r2SCAN meta-GGA run on KSrB3H12 [Pna2_1] finished: ω_max = 2451 cm-1, ω_LO,max at Γ = 2451 cm-1, phonon band center = 1023 cm-1, θ_D (from mean phonon frequency) = 1963 K, largest phonon band gap = 1038 cm-1, phonon zero-point energy E_ZP = 190.3 meV/atom